* TiCoAl (Cmcm), (001) slab, 4.0 Å slab: EAM (force field) surface energy γ 1.4 J m-2
* C11b molybdenum digermanide, (100) slab, 9.9 Å slab: LDA (remark: doubtful: it includes the strain energy of another functional's geometry) surface energy γ 2.3 J m-2
* Mg3Y3Au2Cu (P-62m), (10-10) surface, 6.5 Å film: PBEsol surface energy γ 1.3 J m-2
* Pt2Ni5Ga2 (C2/m), (100) slab, 10.5 Å slab: PBEsol surface energy γ 2.3 J m-2
* CoPt3Cu3 (R3m), (11-20) surface, 6.6 Å film: MACE-MPA-0 (machine-learned potential) surface energy γ 1.8 J m-2
* Cd2Zn2S3Se (R3m), (11-20) slab, 6.0 Å slab: PBEsol surface energy γ 0.4 J m-2
* YTi2Co2 (I4/mmm), (100) slab, 12.3 Å slab: HSE06 (remark: doubtful: it includes the strain energy of another functional's geometry) surface energy γ 1.9 J m-2
* TaNb6 (I4/mmm), (100) slab, 8.2 Å slab: HISS (remark: doubtful: it includes the strain energy of another functional's geometry) surface energy γ 2.5 J m-2
* YAuO (P4/nmm), (100) slab, 9.5 Å slab: r2SCAN surface energy γ 1.1 J m-2
* Mg2YPd4Al (R-3m), (10-10) slab, 3.9 Å slab: r2SCAN surface energy γ 1.3 J m-2
* Ag2Zn3Ga2 (C2/m), (001) slab, 19.6 Å slab: PBEsol surface energy γ 0.8 J m-2
* cadmium sulfide (R3m), (11-20) slab, 10.3 Å slab: PET-OMat-S (machine-learned potential) surface energy γ 0.3 J m-2
* Y4ZnAl3 (P4/mmm), (110) slab, 12.4 Å slab: HSE06 (remark: doubtful: it includes the strain energy of another functional's geometry) surface energy γ 1.2 J m-2
* MgZrPd2 (Fm-3m), (110) slab, 4.6 Å slab: PET-MAD-S 1.6 (machine-learned potential) surface energy γ 1.3 J m-2
* RaO (Fm-3m), (110) surface, 16.0 Å film: N12-SX (remark: doubtful: it includes the strain energy of another functional's geometry) surface energy γ 0.6 J m-2
* In4GaNAs4 (I-4), (100) slab, 18.2 Å slab: LDA (remark: doubtful: it includes the strain energy of another functional's geometry) surface energy γ 1.0 J m-2
* NbNi2 (I4/mmm), (001) slab, 7.8 Å slab: MS1 surface energy γ 2.6 J m-2
* LaRhPdGa2 (P4/nmm), (100) slab, 4.3 Å slab: HSE06 (remark: doubtful: it includes the strain energy of another functional's geometry) surface energy γ 1.1 J m-2
* NiCuAl (I4mm), (110) slab, 6.2 Å slab: LDA (remark: doubtful: it includes the strain energy of another functional's geometry) surface energy γ 2.0 J m-2
* Ti4InBiN2 (P-6m2), (11-20) slab, 6.4 Å slab: r2SCAN+SOC (remark: doubtful: it includes the strain energy of another functional's geometry) surface energy γ 1.3 J m-2
* Sr2HfBiO6 (P2_1/c), (010) slab, 6.0 Å slab: MACE-MPA-0 (machine-learned potential) surface energy γ 0.8 J m-2
* CaPt2AlGe (P4/nmm), (100) surface, 4.1 Å film: HSE06 (remark: doubtful: it includes the strain energy of another functional's geometry) surface energy γ 1.0 J m-2
* TaCrN (P31m), (10-10) slab, 4.4 Å slab: HSE06 (remark: doubtful: it includes the strain energy of another functional's geometry) surface energy γ 1.6 J m-2
* Sr3Pd2As3 (Cmcm), (110) slab, 8.1 Å slab: PET-MAD-S 1.6 (machine-learned potential) surface energy γ 1.0 J m-2
* SrNiAl2 (R3m), (11-20) slab, 6.3 Å slab: r2SCAN+rVV10 surface energy γ 1.2 J m-2
* LaRu2GeP (I4mm), (100) slab, 8.3 Å slab: r2SCAN surface energy γ 1.7 J m-2
* Mg3RhAg2 (P-3m1), (10-10) slab, 7.8 Å slab: HISS (remark: doubtful: it includes the strain energy of another functional's geometry) surface energy γ 1.2 J m-2
* Ga3NPAs (Imm2), (010) slab, 3.7 Å slab: HSE06 surface energy γ 0.5 J m-2
* MgCdSTe (R3m), (11-20) slab, 10.8 Å slab: HSE06 surface energy γ 0.3 J m-2
* Ba2AuN (R3m), (11-20) slab, 4.0 Å slab: HSE06 surface energy γ 0.2 J m-2
* Ga2BN3 (Imm2), (100) slab, 5.9 Å slab: HSE12s (remark: doubtful: it includes the strain energy of another functional's geometry) surface energy γ 1.5 J m-2
* KScTi2O6 (C2/c), (001) slab, 11.7 Å slab: r2SCAN+D3(BJ)-ATM surface energy γ 0.9 J m-2